First-principles data

Within DFT-PBEsol, Ti₃Mn₃Ir₂RhSn₃ (Imm2) is found to have a V/N of 14.6 Å³/atom.
Within DFT-r2SCAN, Be₂Hg₄TeSe₅ (Cm) (-3% biaxial strain in the (001) plane) is found to have a V/N of 24.6 Å³/atom.
Within PET-OMat-S (machine-learned potential), SrYSi₄ (I4̄m2) is found to have a V/N of 21.1 Å³/atom.
Within r²SCAN+D3(BJ)-ATM+SOC, CaAuAs (P6̄m2) (+1.5% uniaxial strain along [1-100]) is found to have a V/N of 22.4 Å³/atom.